First-principles data

According to r2SCAN meta-GGA, tetragonal K2SrRu2O7 (I4/mmm) has a volume per atom of 13.4 Å^3/atom.